Task: estimate the transition-state theory on rev-vdW-DF2//r2SCAN+rVV10 (no better than guessing on published processes) result for the initial uptake of dimethylbis(methylcyclopentadienyl)hafnium with no inhibitor on bare Cu(111) versus amorphous SiO2 with 4.1 OH per nm² (precursor at 10 Pa) (remark: this method missed its lab check on sticking probabilities; first steps on ideal surfaces, not a film's selectivity; one patch of a glass that a learned potential made; the limits are for a further step that takes 1 s or no time; the slab has a lower form; this approach missed its lab check on selectivity; uptake on Cu(111) may be too high).
Answer: lower bound on log10(r_uptake on Cu(111) / r_uptake on SiO2) at 150 °C -8.3, lower bound on log10(r_uptake on Cu(111) / r_uptake on SiO2) at 250 °C -6.4, lower bound on log10(r_uptake on Cu(111) / r_uptake on SiO2) at 350 °C -5.0, upper bound of log_10(r_Cu(111)/r_SiO2), r = uptake rate, at 150 °C -5.1, upper bound of log_10(r_Cu(111)/r_SiO2), r = uptake rate, at 250 °C -4.2 and upper bound of log_10(r_Cu(111)/r_SiO2), r = uptake rate, at 350 °C -3.5